a-GaZnO (Ga:Zn = 2:1), Ga atom (neighbours O at 1.80, 1.81, 1.90 and 1.96 Å; nearest metal Zn at 2.89 Å; 4.81 Å from the defect) at an O vacancy (charge +1; the missing O was bonded to 2 Ga and 1 Zn; nearest metals Ga at 1.7 Å, Zn at 2.3 Å, Ga at 3.1 Å, Ga at 3.3 Å and Ga at 3.4 Å) by r2SCAN (remark: not checked against measurements; a learned potential made the glass; it may ionize in a larger cell; this method's Ga and In couplings were 30 to 70% too small in two measured radicals; the isotropic part lacks core polarization; this form is never the stable one in HSE06) → ⁶⁹Ga isotropic HFC constant 67.2 MHz, ⁶⁹Ga principal hyperfine coupling (smallest in magnitude) 66.2 MHz, principal ⁶⁹Ga HFCC (middle in magnitude) 66.4 MHz, ⁶⁹Ga hyperfine principal value (largest in magnitude) 69.2 MHz